Simulation summary

Formula, Case, Functional, Remark, "Energy of formation from the perovskites, 0.75 SrHfO₃ + 0.25 CaHfO₃ [meV per formula unit]"
Ca-doped SrHfO₃ perovskite (2 Ca replacing Sr per 8 f.u.), "one quasi-random cell, stress-free", DFT (LDA), not checked against measurements, 37.8